DFT results

| Crystal | Space group | Theory | Remark | ω_TO(Γ) [cm^-1] |
|---|---|---|---|---|
| rutile MgF2 | No. 136 | RPBE | the highest polar mode's | 403 |